r2SCAN run on PtAs in P21/c, monoclinic finished: rigidity modulus = 55 GPa, E-modulus = 145 GPa